- amorphous mixed oxide of indium, gallium and zinc in the atomic proportions 4:1:1, O atom (bonded to 1 In and 2 Ga; 3.24 Å from the defect) at an O vacancy holding one H (charge -1; as H on metal; the missing O was bonded to 2 In, 1 Ga and 1 Zn; nearest metals In at 1.7 Å, Ga at 1.8 Å, Zn at 2.3 Å, In at 2.5 Å and Zn at 3.8 Å): DFT-r2SCAN (remark: such values missed their lab check; a learned potential made the glass; metals trap two of the electrons, and in HSE06 such forms are almost never as stable as charge +1) ¹⁷O QCC (C_Q) 5.59 MHz, quadrupolar asymmetry parameter ηQ 0.49
- reactant complex of the gas-phase abstraction Pt(CH3)2(cod) + O → Pt(cyclo[CH2CH2CHCHCH2CHCHCH])(CH3)2 + OH, triplet; cod: 1,5-cyclooctadiene: PW6B95-D3(BJ)//ωB97X-D3(BJ) (remark: not checked against measurements) 298 K enthalpy referenced to the isolated reactants -75.9 kJ mol⁻¹
- amorphous Al2O3 on amorphous InGaZn4O7, O atom (bonded to 3 Zn at 1.90 to 2.04 Å and 1 Sn at 2.09 Å; bonded to the added Sn; 6.2 Å into the amorphous InGaZn4O7 from the other interface) at Sn on Zn's site with added H (charge +3; 6.2 Å into the amorphous InGaZn4O7 from the interface) in a stack: PBEsol ΔSCF on HSE06 geometries (remark: atoms' shifts narrowly missed their lab check; one small model of the interface; includes a wider rearrangement of the stack) O 1s chemical shift relative to the same atom in the absence of the defect 0.84 eV, O 1s binding-energy shift excluding final-state screening, vs. the same atom with no defect 0.87 eV, O 1s chemical shift due to final-state effects, relative to the same atom in the defect-free system -0.03 eV
- gas-phase proton-transfer reaction ScCl3 + CH3SH → Sc(CH3S)Cl2 + HCl: PW6B95-D3(BJ)//ωB97X-D3(BJ) (remark: the same calculation in ωB97M-V missed its lab check on transition metals' reaction enthalpies) molar reaction enthalpy ΔrH at T = 298 K 71.5 kJ mol⁻¹
- 4H-SiC [P63mc], interstitial Ru, net spin 1 μB at charge +1 and 0 μB at charge 0, in a metastable form at charge +1: DD-r2SCAN (remark: one charge is never the lowest (negative U); from an extrapolated curve; such barriers missed their lab check, and real ones can be far lower) classical barrier for hole capture at charge state 0 (configuration-coordinate diagram) 1.62 eV
- gas-phase dissociation LaH(iPr)2 → La(iPr)2 + H: PBE0-D3(BJ)//ωB97X-D3(BJ) (remark: not checked against measurements) bond dissociation energy at 0 K 2.87 eV
- amorphous mixed oxide of indium, gallium and zinc in the atomic proportions 1:3:2, O atom (bonded to 2 Ga and 1 Zn; 2.49 Å from the defect) at an O vacancy with one H 3.9 Å away (charge -1; as H on metal; the missing O was bonded to 2 Ga and 1 Zn; the metals nearest to the vacant site are Zn at 1.2 Å, Ga at 1.8 Å, Ga at 2.2 Å, Zn at 3.1 Å and Zn at 3.6 Å): HSE06 on r2SCAN geometries (remark: such values missed their lab check; a learned potential made the glass; metals trap two of the electrons, and in HSE06 such forms are almost never as stable as charge +1; includes a lasting rearrangement of the glass) ¹⁷O QCC (C_Q) 6.13 MHz
- reaction W(CH3)* → W* + CH3* on Si-terminated tetragonal WSi2(112) precovered with 4.8 CH per nm², 1.24 nm² surface supercell: harmonic transition-state theory on RPBE//rev-vdW-DF2 (remark: the layer rearranges into a higher form than its reference, and a lower one may exist; the surface itself rearranges; only an estimate, as no saddle converged) log10 kb (s⁻¹ per site, unit coverages) at 300 °C -2.7
- oxidation of the Ge-Ge bond of cluster-model germanium, GeH2(OH)-GeH3, by H2O2 with added NH3 in water, 3 more H2O in the explicit shell, preassociated etchant at 1 mol/L, alternative to the lowest route, oxidation via several elementary steps: ωB97M-V/SMD//B3LYP-D4 (remark: this method missed its lab check; ωB97M-V's barriers for Ge and SiGe are far above those from measured etch rates) activation free energy at 25 °C (largest rise from the reactants or any earlier minimum) 118.3 kJ mol⁻¹
- amorphous SiO2 surface with 4.1 OH groups per nm², band of the bend of OH bonded to Si (the higher in wavenumber of 2 such; one mode per cell) at the reacting site after the step O-H* + SiMe3Cl → O-SiMe3* + HCl, 1.5 nm² supercell: DFT-PBEsol (remark: not checked against measurements; one small patch, and a learned potential made the glass; the product may have lower forms) surface-normal component of the infrared intensity per cell 13 km/mol
- TiSi [Pnma, No. 62], Ag diffusion by exchange with a vacancy, on the Si site, paired with a V_Si, axes b < c < a: DFT-r2SCAN (remark: this method missed its lab check; an upper bound) diffusion activation energy at constant vacancy concentration 3.01 eV
- diamond cubic Si [Fd-3m], Ge on Si's site next to interstitial F, net spin 1 μB at charge 0 and 0 μB at charge -1, in a metastable form at charge -1: DD-r2SCAN (remark: one charge is never the lowest (negative U); it has rearranged away from the named sites; the pair isn't bound at some charges; one charge would lose its carrier to a band; such values missed their lab check) vertical optical ionization energy, electron to the conduction band, initial charge state -1 0.14 eV, vertical transition energy for radiative hole capture, initial charge state -1 1.00 eV
- non-crystalline In-Ga oxide of metal composition In:Ga = 1:2, O atom (bonded to 1 In and 2 Ga; 2.33 Å from the defect) at interstitial H (charge -1; as H on metal; nearest metals Ga at 1.7 Å, In at 1.9 Å, In at 2.4 Å, Ga at 2.9 Å and Ga at 3.4 Å): HSE06 on r2SCAN geometries (remark: such values missed their lab check; a learned potential made the glass; usually not the lowest form at this charge) ¹⁷O QCC (C_Q) 5.47 MHz
- Si-site C complexed with F in the vicinity of the interface between SiO2 and basal-plane 4H-SiC, 0.8 Å deep in 4H-SiC, interface 1, Si-face (0001) 4H-SiC/SiO2: HISS (remark: one site in one model; includes a wider rearrangement of the stack; its depth differs with its charge; not checked against measurements) binding energy with respect to atomic F (positive = exothermic binding), q = +1 → +1 6.35 eV
- otherwise clean Ge(001)-2×1 under −3.0% in-plane strain, reaction SiH2* → SiH* + H* (decomposition of an adsorbed fragment; the group's H moves to a surface Ge atom that is bonded to its site) bridging neighbouring atoms of two dimers in one row (Ge and Ge), surface cell area 2.41 nm²: rev-vdW-DF2//r2SCAN+rVV10 (remark: r2SCAN+rVV10 missed its lab check on barriers; a state with two lone dangling bonds may have a lower, spin-polarized form) barrier height 1.11 eV, reverse barrier 0.59 eV
- reaction Ir(EtCp)(cod)* → Ir(cyclo[CH2CH2CHCHCH2CHCHCH])(EtCp)* + H* on Ir(100), cod: 1,5-cyclooctadiene: harmonic transition-state theory on r2SCAN+rVV10//rev-vdW-DF2 (remark: the same calculation in rev-vdW-DF2 missed its lab check on barriers; an adsorbate's ring lies on the surface, and has nearly left its metal) log10 kb (s⁻¹ per site, unit coverages) at 300 °C -21.1